Calculated properties

According to PBE, a substitutional titanium impurity at the indium site in InGaAl2O6 in R3 (1 of 4 replaced) has an a-axis lattice constant of 5.034 Å, a unit-cell parameter c of 13.70 Å, a ⟨d⟩ from the doped site to its 6 NNs of 2.093 Å and a ΔV/V (per-atom volumes) of -1.000 %.

At the WC level, a sheet of TaMoS4 shows a calculated VBM–CBM gap of 0.0 eV.

At the TPSS level, Bi3As5 in R3m shows a calculated electronic gap between occupied and empty levels of 0.000 eV.

At the PBEsol level, CdHgTe2 in Cm shows a volume per atom of 34 Å³ per atom.

At the RPBE level, Mo3InSe3 in P63/m shows a calculated electronic gap between occupied and empty levels of 0.000 eV.

According to SevenNet-0 (machine-learned potential), the neutral carbon vacancy (next to 3 Hf and 3 W) in Hf2W2C3 in R-3m (28-atom cell, μi = μi(pure element)) has a defect formation enthalpy ΔHf of 0.9 eV.

At the HSE06 level, a freestanding sheet of Pd3SeS5 (remark: doubtful) shows an ionisation energy of 6.8 eV.

At the PBE level, gamma-Si3N4 in Fd-3m shows an a-axis lattice constant of 7.787 Å. When it is measured, a = 7.734 Å (γ (cubic spinel), synchrotron radiation).